Crystal; Symmetry; Functional; Ordinary refractive index; Refractive index n_c (E ∥ c)
tetragonal CdGeN2; I-42d; r2SCAN; 2.514; 2.493